First-principles data

DFT-HSE06 gives a neutral interstitial O atom (O_i) in CaCuAs (P-6m2, no. 187) (24-atom supercell) a DOS near E_F (about ±0.4 eV) of 0.182 states/eV per atom.
DFT-HSE06 predicts that Co substituting for Rh in Ba3CaRh2O9 (P-3m1) (1 in 4) has a total spin magnetic moment of the cell of 8 μ_B and a maximum local spin moment of 1.351 μ_B.
MACE-MPA-0 (machine-learned potential) predicts that Cu4Cd2HfSnS8 (Amm2, no. 38) has a V/N of 21.7 Å³ per atom.
WC predicts that the SnGeSeTe (11-20) surface (R3m, no. 160) (4.2 Å thick film) has a calculated VBM–CBM gap of 0.89 eV.
DFT-r2SCAN gives a neutral Al-site vacancy (V_Al) (next to 2 Ag and 10 Cu) in Ag2Cu7Al3 (Imm2, no. 44) (36-atom supercell) a DOS near E_F (about ±0.4 eV) of 0.286 states/eV per atom.
r2SCAN+SOC predicts that the Ti4MoBi (100) surface (C2/m, no. 12) (14.3 Å thick film) has a vacuum work function of 3.58 eV.
DFT-PBEsol gives Nd-site Ca (Ca_Nd) in rock-salt NdP (1 in every 16 substituted) (remark: doubtful) a total spin magnetic moment of the cell of 43.78 μ_B and a maximum local spin moment of 2.976 μ_B.
DFT-HSE06 gives the Bi2OSF2 (110) surface (Pmc21, no. 26) (6.9 Å thick film) a calculated VBM–CBM gap of 3.42 eV.
DFT-HSE06 predicts that the (10-10) surface of La2PtAs2 (P63/mmc) (11.3 Å film) has a vacuum work function of 3.20 eV.
DFT-PBEsol predicts that the (110) surface of TiMnIrSn (F-43m) (8.7 Å film) has a net magnetic moment μ of 0.41 μ_B/atom.
DFT-r2SCAN predicts that Mo8Co3Ir5 (Fmm2, no. 42) has a heat of formation of -0.14 eV per atom.
PET-OMat-S (machine-learned potential) predicts that Na3Ag2AuC6 (C2/m, no. 12) has a bulk elastic modulus of 42 GPa.